DFT results

Compound & Case & Functional & Remark & Result \\
\hline
thermal ALD of Ru on Ru(0001) from RuCl4, then chd & doses: 10 Pa for 2 s then 100 Pa for 10 s, with 5 s purges, chd: 1,3-cyclohexadiene & a mean-field microkinetic model on r²SCAN+rVV10//rev-vdW-DF2 (worse than guessing on published processes) & this model missed its lab check; the precursor may be bound too weakly, as this method favours another spin; unlimited, CVD-like growth from an endless supply of gas & net Ru growth per cycle (300 °C) 0.81 atoms/nm² \\
thermal ALD of RuSi on Ru/Si-terminated CsCl-type RuSi(110) from Ru(tmm)(CO)3, then SiH2I2 & doses: 10 Pa for 2 s then 100 Pa for 10 s, with 5 s purges, tmm: trimethylenemethane & a mean-field microkinetic model on rev-vdW-DF2 (worse than guessing on published processes) & this model missed its lab check; the model has no sink for the precursor's carbon, so any that stays limits growth; no growth of RuSi, with solid C favoured; that may be false, as this functional puts deposition too far uphill & net Ru growth per cycle (400 °C) 0.0079 atoms/nm²; net Si growth per cycle (400 °C) 0.012 atoms/nm² \\